When Ni2Ga3 (space group P-3m1) is calculated with r2SCAN, the nickel 3d density of states at the Fermi energy per eV per nickel atom is 0.32, the gallium 4s density of states at the Fermi energy per eV per gallium atom is 0.030 and the gallium 4p density of states at the Fermi energy per eV per gallium atom is 0.16.
When ZrRh4Zn3 (space group R-3m) is calculated with r2SCAN, the zirconium 4d density of states at the Fermi energy per eV per zirconium atom is 0.27, the rhodium 4d density of states at the Fermi energy per eV per rhodium atom is 0.54 and the zinc 3d density of states at the Fermi energy per eV per zinc atom is 0.014.
We ran r2SCAN on Y2AuZn (space group P4/mmm) and found that its yttrium 4d density of states at the Fermi energy per eV per yttrium atom is 0.67, its gold 5d density of states at the Fermi energy per eV per gold atom is 0.069 and its zinc 3d density of states at the Fermi energy per eV per zinc atom is 0.010.
We ran r2SCAN+rVV10 on BaSrPd2As2 (space group P-3m1) and found that its barium 5d density of states at the Fermi energy per eV per barium atom is 0.27, its strontium 4d density of states at the Fermi energy per eV per strontium atom is 0.30, its palladium 4d density of states at the Fermi energy per eV per palladium atom is 0.59, its arsenic 4s density of states at the Fermi energy per eV per arsenic atom is 0.021 and its arsenic 4p density of states at the Fermi energy per eV per arsenic atom is 0.96.
We ran r2SCAN on Mo2Zn9Al3 (space group P-3m1) and found that its molybdenum 4d density of states at the Fermi energy per eV per molybdenum atom is 0.59, its zinc 3d density of states at the Fermi energy per eV per zinc atom is 0.007 and its aluminum 3p density of states at the Fermi energy per eV per aluminum atom is 0.32.
We ran r2SCAN on Bi5Rh2O12 (space group C2/m) and found that its bismuth 6s density of states at the Fermi energy per eV per bismuth atom is 0.092, its bismuth 6p density of states at the Fermi energy per eV per bismuth atom is 0.035, its rhodium 4d density of states at the Fermi energy per eV per rhodium atom is 0.82 and its oxygen 2p density of states at the Fermi energy per eV per oxygen atom is 0.22.
We ran r2SCAN on ScHf2ZrAs4 (space group P2/m) and found that its scandium 3d density of states at the Fermi energy per eV per scandium atom is 0.46, its hafnium 5d density of states at the Fermi energy per eV per hafnium atom is 0.68, its zirconium 4d density of states at the Fermi energy per eV per zirconium atom is 0.91, its arsenic 4s density of states at the Fermi energy per eV per arsenic atom is 0.008 and its arsenic 4p density of states at the Fermi energy per eV per arsenic atom is 0.11.
When Zr5Ru6Sb (space group Immm) is calculated with r2SCAN, the zirconium 4d density of states at the Fermi energy per eV per zirconium atom is 0.28, the ruthenium 4d density of states at the Fermi energy per eV per ruthenium atom is 0.58, the antimony 5s density of states at the Fermi energy per eV per antimony atom is 0.013 and the antimony 5p density of states at the Fermi energy per eV per antimony atom is 0.13.
We ran r2SCAN on Au4SnSb (space group P1) and found that its gold 5d density of states at the Fermi energy per eV per gold atom is 0.10, its tin 5s density of states at the Fermi energy per eV per tin atom is 0.075, its tin 5p density of states at the Fermi energy per eV per tin atom is 0.56, its antimony 5s density of states at the Fermi energy per eV per antimony atom is 0.040 and its antimony 5p density of states at the Fermi energy per eV per antimony atom is 0.54.
When Sc8CO4N3 (space group R-3m) is calculated with r2SCAN, the scandium 3d density of states at the Fermi energy per eV per scandium atom is 0.43, the carbon 2p density of states at the Fermi energy per eV per carbon atom is 0.056, the oxygen 2p density of states at the Fermi energy per eV per oxygen atom is 0.050 and the nitrogen 2p density of states at the Fermi energy per eV per nitrogen atom is 0.042.
We ran r2SCAN on Mg3Pd (space group P63cm) and found that its palladium 4d density of states at the Fermi energy per eV per palladium atom is 0.12.
We ran r2SCAN on Au4In3Ga4 (space group Immm) and found that its gold 5d density of states at the Fermi energy per eV per gold atom is 0.084, its indium 5s density of states at the Fermi energy per eV per indium atom is 0.16, its indium 5p density of states at the Fermi energy per eV per indium atom is 0.31, its gallium 4s density of states at the Fermi energy per eV per gallium atom is 0.10 and its gallium 4p density of states at the Fermi energy per eV per gallium atom is 0.30.
We ran r2SCAN on HfCoNi2 (space group P4/mmm) and found that its hafnium 5d density of states at the Fermi energy per eV per hafnium atom is 0.095, its cobalt 3d density of states at the Fermi energy per eV per cobalt atom is 0.87 and its nickel 3d density of states at the Fermi energy per eV per nickel atom is 0.50.
When Hf2ZrPd9 (space group P4/mmm) is calculated with r2SCAN, the hafnium 5d density of states at the Fermi energy per eV per hafnium atom is 0.26, the zirconium 4d density of states at the Fermi energy per eV per zirconium atom is 0.57 and the palladium 4d density of states at the Fermi energy per eV per palladium atom is 0.043.
We ran r2SCAN on Ti5ZnIn2 (space group I4/mmm) and found that its titanium 3d density of states at the Fermi energy per eV per titanium atom is 1.19, its zinc 3d density of states at the Fermi energy per eV per zinc atom is 0.030, its indium 5s density of states at the Fermi energy per eV per indium atom is 0.034 and its indium 5p density of states at the Fermi energy per eV per indium atom is 0.27.
We ran r2SCAN on SrPdCuAl5 (space group Imm2) and found that its strontium 4d density of states at the Fermi energy per eV per strontium atom is 0.28, its palladium 4d density of states at the Fermi energy per eV per palladium atom is 0.13, its copper 3d density of states at the Fermi energy per eV per copper atom is 0.064 and its aluminum 3p density of states at the Fermi energy per eV per aluminum atom is 0.24.